## Pb3SSeTe [Cm]
RPBE results
remark: doubtful
CBM effective mass: 0.25 m0

## ordered MgS0.75Te0.25 [Pm], +1.5% uniaxial strain along [010]
r²SCAN results
CBM effective mass: 0.26 m0